Calculated properties

Compound, Space group, System, Method, Remark, Result
alpha-Al2O3, R-3c, "interstitial Co, net spin 2 μB at charge +3 and 3 μB at charge +2, in a metastable form at charge +3", r²SCAN, a lower electronic state was found; such values missed their lab check, photoluminescence linewidth at 0 K for recombination of a conduction-band electron with the defect in charge state +3 0.81 eV
clean TiN(100), -, "surface Ti atom (bonded to 5 N, and to O and Mo of the adsorbate; 0.1 Å above the adsorbate-free surface's top heavy atom) beside the adsorbed product of the step MoO2Cl2 → MoO2Cl* + Cl*, coverage 0.86 per nm²", r2SCAN+rVV10, the product may have lower forms, smallest bond length d(Ti–N) 2.11 Å; maximum Ti–N bond length 2.25 Å; Ti–O(ads) bond length 2.01 Å; Ti–Mo(ads) bond length 2.45 Å
amorphous Ga-Zn oxide (Ga:Zn = 1:1), -, "Zn atom (bonded to 4 O at 1.85 to 2.04 Å), defect-free, quenched sample 1", HSE06 on r2SCAN geometries, such values missed their lab check; a learned potential made the glass, ⁶⁷Zn quadrupole coupling constant (C_Q) -21.2 MHz
Ni3Al, Pm-3m, O migration by the interstitial mechanism, r2SCAN+rVV10 + harmonic transition-state theory on rescaled r2SCAN geometries and vibrations, "not checked against measurements; run without spin, though r2SCAN would give the crystal moments", log10 of the diffusion coefficient in m²/s at 100 °C -18.6; log10 of the diffusion coefficient in m²/s at 400 °C -13.2; log10 of the diffusion coefficient in m²/s at 800 °C -10.6; activation energy for diffusion from the Arrhenius slope at 400 °C 0.90 eV; base-10 logarithm of the Arrhenius prefactor for diffusion in m²/s at 400 °C -6.4
amorphous SiO2 with 4.1 OH/nm², -, "reaction O-H* + HfI4 → O-HfI3* + HI at a full inhibitor layer of (dimethylamino)trimethylsilane (bound by SiMe3(NMe2) + H* → SiC3H9* + C2H7N; 2.8 per nm²), 1.45 nm² cell", optB88-vdW//r2SCAN+rVV10, not checked against measurements; one patch of a glass that a learned potential made; the slab has a lower form, "ΔE, separated reactants → adsorbed products 1.10 eV; overall energy change of reaction from isolated reactants to isolated products 1.02 eV"
gas-phase dissociative ionization e⁻ + AgMe → Ag + CH3⁺ + 2 e⁻, -, -, B2GP-PLYP-D3(BJ)//ωB97X-D3(BJ), not checked against measurements, 0 K thermochemical limit for the reaction 11.56 eV
"tetragonal (P42/nmc) ZrO2 with Gd on 3.12% of the cation sites, Ga on 3.12% of the cation sites and compensating vacancies on 1.56% of the O sites", -, "stress-free, one quasi-random Zr30GdGaO63 cell", r2SCAN+rVV10, -, effective number of nearest neighbors of Gd 7.8; mean Gd bond length 2.347 Å; effective number of nearest neighbors of Zr 6.6; mean Zr bond length 2.151 Å; effective number of nearest neighbors of Ga 4.0; mean Ga bond length 1.883 Å
wurtzite-type AlN with magnesium substituted on 4.17% and germanium on 4.17% of the cation sites, -, "stress-free, one quasi-random Al44Mg2Ge2N48 cell, single domain", r2SCAN+rVV10, -, clamped-ion e33 -0.43 C m⁻²; internal-strain term of e33 1.92 C m⁻²; C33 (clamped-ion) 468 GPa
amorphous In-Ga-Zn oxide (In:Ga:Zn = 1:3:2), -, "In atom (neighbours O at 2.06, 2.06, 2.07, 2.23 and 2.38 Å; nearest metal Ga at 3.05 Å; 3.43 Å from the defect) at an O vacancy (charge +1; the missing O was bonded to 1 In, 1 Ga and 1 Zn; nearest metals Ga at 1.7 Å, Zn at 2.0 Å, In at 2.5 Å, Ga at 3.1 Å and In at 3.4 Å)", r²SCAN, not checked against measurements; a learned potential made the glass; this method's Ga and In couplings were 30 to 70% too small in two measured radicals; the isotropic part lacks core polarization; this form is never the stable one in HSE06, A_iso(¹¹⁵In) -28.3 MHz; principal ¹¹⁵In hyperfine coupling constant of least magnitude -26.6 MHz; principal value of A(¹¹⁵In) with the second-largest magnitude -29.0 MHz; principal value of A(¹¹⁵In) with the largest magnitude -29.4 MHz
CoAl, "Pm-3m, No. 221", "freestanding 1.2 nm thick membrane with (110) surface orientation, made, 6 atomic layers, with 8.9 N atoms/nm² adsorbed in an ordered layer on the top face", GGA-PBEsol, the adsorbed layer is unstable against desorbing as molecules, adsorption height of N relative to the highest film atom 0.90 Å; smallest N adatom–Co nearest-neighbour separation 1.78 Å; smallest N adatom–Al nearest-neighbour separation 1.89 Å
electron-induced dipolar dissociation of gaseous GeI4 into I⁻ and GeI3⁺, -, -, ωB97M-V//ωB97X-D3(BJ), not checked against measurements, 0 K thermochemical limit for the reaction 6.93 eV
diamond cubic Si, Fd-3m, "interstitial Cl, charge +1, no free-carrier scattering", HSE06 (partly with r2SCAN force constants) + T-matrix and Boltzmann transport, "the same calculation in r2SCAN missed its lab check on dopants that give free carriers; from a small supercell, whose images affect the defect strongly; rough, as an atom is too loosely held to be harmonic", lattice thermal conductivity at 300 K for a defect concentration of 1 × 10¹⁷ cm⁻³ 174 W/m-K; 300 K lattice thermal conductivity at a defect density of 1E18 cm-3 172 W/m-K; phonon contribution to the thermal conductivity at 300 K with 1 × 10¹⁹ defects per cm³ 157 W/m-K; phonon thermal conductivity at 300 K and a defect density of 1 × 10²⁰ cm⁻³ 102 W/m-K; lattice thermal conductivity (LTC) with 1 × 10^21 defects/cm^3 at T = 300 K 42.6 W/m-K